Simulation summary

Compound; Symmetry; Case; Functional; Remark; Result
low-density a-InGaZnO₄ model with ρ = 4.75 g·cm⁻³; -; O atom (bonded to 2 In and 1 Ga at 1.84 to 2.15 Å), defect-free quenched configuration #2; r²SCAN with semicore states; "such values missed their lab check; a learned potential made the glass"; oxygen-17 quadrupolar coupling C_Q 5.75 MHz
amorphous In-Ga oxide (In:Ga = 1:5); -; O atom (bonded to 1 In and 2 Ga at 1.88 to 2.09 Å), defect-free, quenched sample 1; LAK on r²SCAN geometries; "such values missed their lab check; a learned potential made the glass"; oxygen-17 quadrupolar coupling C_Q 5.71 MHz
restructured bare (001) surface of monoclinic HfO₂ following uptake of 5.7 HF per nm²; -; reaction HF(g) → HF(surface, split or whole), 1.05 nm² surface cell; HSE06//r²SCAN+rVV10; "not checked against measurements; a rebuilt layer, which a real surface needn't reach"; "mean energy of reaction for building up this coverage from zero -1.92 eV; interval-averaged reaction energy (coverage from 2.8/nm² to the current coverage) -1.65 eV"
SiHClI⁻ formation by electron attachment to gas-phase SiHCl₂I with loss of a neutral chlorine atom; -; -; r²SCAN-D4//ωB97X-D3(BJ); not checked against measurements; E_th (thermochemical, 0 K) 2.08 eV
p(2×1)-O/Mo(110) (0.5 ML, threefold hollow); -; "C atom (in C5HF6O2; bonded to 3 F and C; one of 2 alike) of reacted hexafluoroacetylacetone (enol) (split into C5HF6O2 (on Mo) and H (on O)), adsorbate coverage of 0.89 per nm²"; r²SCAN+rVV10; other products may be lower; "length of the shortest carbon–fluorine bond 1.34 Å; d_max(C–F) 1.35 Å; bond length d(C-C) 1.50 Å; z − z(top heavy atom of the adsorbate-free surface) 2.5 Å"
α-cristobalite SiO₂(101) surface with 4.9 single silanol groups per nm²; -; "band of the Si-O stretch of OH bonded to Si (mixed with the motion of the slab's own bonds; one mode per cell) at the reacting site after the step O-Hf(C5H5)(NMe2)2* → O-HfH(C5H5)(NMe2)* + MeN=CH2 (earlier: HfCp(NMe2)3 binds at O-H and loses NMe2 as HNMe2), cell area 1.6 nm²"; rev-vdW-DF2; the product may have lower forms; ⟨d⟩ of the stretching bonds 1.642 Å
the reaction Ir(hfac)* + O* → Ir* + CF3C(O)2CHC(CF3)O* on Ir(211); -; hfac: hexafluoroacetylacetonate; r²SCAN+rVV10//rev-vdW-DF2; this method puts whole depositions too far uphill; ΔE_r (each adsorbed species calculated separately) 1.14 eV
gaseous CoCl2(PH3)⁻; -; triplet, anion of: dichloro(phosphine)cobalt; ωB97X-D3(BJ); -; "Hirshfeld charge q(Co) -0.07 e; Hirshfeld charge on each Cl atom -0.48 e; sum of Hirshfeld atomic charges over the phosphine ligand 0.04 e; unpaired spin population on cobalt from Hirshfeld analysis 1.90; Hirshfeld spin population on each Cl atom 0.05; Hirshfeld spin on the phosphine ligand -0.01"
rhenium cluster (n = 5) on a monolayer WSe₂ support; -; putative global minimum, unreacted with the surface; r²SCAN+rVV10; "this method missed its lab check; rests on an intact structure that is metastable against reacting with the surface"; "island binding energy per atom with respect to well-separated adatoms (> 0 if bound) 3.34 eV; energy required to detach a single atom from the cluster onto the bare surface as an isolated adatom 4.98 eV; fragmentation energy into adsorbed clusters of 3 and 2 atoms 5.59 eV"
Σ7 (21-30)[0001] symmetric tilt grain boundary in hcp Re; -; -; r2SCAN meta-GGA; "not checked against measurements; the work of separation may be too high; may not be converged; the cut leaves faces that lie above the crystal's plain ones"; work of separation per unit area 5.44 J/m^2
Si(100)-(2×1), with one F on each dimer atom; -; N atom (bonded to 2 C, and to Si of the surface) of intact adsorbed pyridine, coverage 0.85 per nm²; r²SCAN ΔSCF on r²SCAN+rVV10 geometries; "at best metastable, as a reacted form is lower; less sure, as electrons probably drifted into a level that the hole pulls down"; E_B(N 1s) (adsorbate-free surface E_vac = 0, calibrated to one experimental line) 406.68 eV
a regular O atom near the interface of amorphous SiO2 on amorphous InGaZnO4; -; 0.1 Å into the amorphous SiO2 from interface 2, total charge +1, reaction: O-H → H on another O, sought towards the channel's middle; r2SCAN meta-GGA; "one path at one site in one model; only H's modes are counted; not checked against measurements"; "ΔZPE of the forward barrier for H -0.101 eV; ΔE_ZPE‡ (forward, D) -0.071 eV; ZPE correction to the reverse activation energy (H) -0.135 eV; zero-point energy correction to the reverse barrier for deuterium -0.095 eV; ZPE correction to the reaction energy (H) 0.034 eV; ZPE(final state) − ZPE(initial state), D isotope 0.024 eV"
the gas-phase dissociation Ru(NH2) → Ru + NH2; -; -; CCSD(T)//ωB97X-D3(BJ); "not checked against measurements; an atom's spin-orbit lowering may be too small"; bond strength (BDE, 0 K) 2.65 eV
clean (100) surface of TiN; -; thiophene adsorbed, 1.16 nm² periodic slab, gas held at 10 Pa; transition-state theory on rev-vdW-DF2//r²SCAN+rVV10; not checked against measurements; log10(θ) at adsorption-desorption equilibrium for the intact molecule, 250 °C, reactions ignored -5.5
process SbF₂Cl(g) + e⁻ → SbF₂(g) + Cl⁺(g) + 2e⁻; -; -; PBE0-D3(BJ)//ωB97X-D3(BJ); not checked against measurements; E_th (thermochemical, 0 K) 16.58 eV
Pr-doped polar orthorhombic HfO₂ (Pca2₁) with Pr on 12.5% of cation sites and charge-compensating vacancies on 3.12% of O sites; -; fully relaxed, single Hf₂₈Pr₄O₆₂ SQS; DFT (PBEsol); "not checked against measurements; the polar phase is strongly distorted"; "B_H 192 GPa; VRH shear modulus 86 GPa"
O + Kr system (two neutral atoms in free space); -; most stable electronic state found, plus sign indicates excess positive charge on the Kr side; scalar-relativistic r²SCAN; -; "dipole at 1 Å internuclear separation -0.61 D; dipole at 1.1 Å internuclear separation 0.32 D; dipole at 1.2 Å internuclear separation 1.17 D; dipole at 1.3 Å internuclear separation 1.89 D; dipole at 1.4 Å internuclear separation 2.45 D; dipole at 1.5 Å internuclear separation 2.87 D"
Hf₃Au₂Al; Fd3̄m; r2SCAN-optimized geometry; LAK + Boltzmann transport with a constant mean free path; the same calculation in r2SCAN missed its lab check; ordinary Hall coefficient R_0 in the weak-field limit at 295 K (negative for electron-like carriers) -0.141 ×10⁻¹⁰ m³/C
wurtzite Al0.75Sc0.25N with Ca on 4.17% of the cation sites and O on 4.17% of the anion sites; -; stress-free, one quasi-random Al34Sc12Ca2N46O2 cell; r2SCAN meta-GGA; -; stiffened longitudinal acoustic velocity along c 9.15 km/s
alpha-Al2O3; R-3c; Co on Al's site, in its lowest form at each charge; HSE06 hybrid DFT; not checked against measurements; "V_rel (q = +1, E_F = VBM) -0.1 Å³; relaxation volume for q = +1, E_F at the CBM 8.2 Å³"
intermediate in the aqueous cleavage of the Ga-N bond of Ga(OH)2(H2O)-NHGa(OH)2(H2O) (a cluster model of GaN) by acetic acid; -; "3 further explicit waters, etchant at 1 mol/L, a path on which the metal first binds the new group; at this point: with the bond whole and a new group other than water on the metal"; B3LYP-D4/C-PCM; -; Ga–N distance to the leaving group 1.961 Å
Rh₂Si(100) surface; Pnma; outer planes as cut: Rh/Si/Si/Rh at depths of 0.0/0.3/0.7/1.0 Å, axes: 5.5 × 3.9 × 7.4 Å; RPBE//rev-vdW-DF2; not checked against measurements; E_surf (at mid-range chemical potentials) 1.63 J/m^2
the gas-phase reaction Al(CH3)Br2 → AlBr + CH3Br; -; -; transition-state theory on PBE0-D3(BJ) with Lindemann falloff; the same calculation in ωB97M-V missed its lab check on main-group rates; log10 of the pressure-dependent rate constant in s⁻¹ at 300 °C and 100 Pa of N₂ -22.5
an extra N atom in amorphous WSi2; -; mean over cells; r²SCAN on a learned potential's geometries; a learned potential made the glass; mean hop length along the easiest endless path 1.1 Å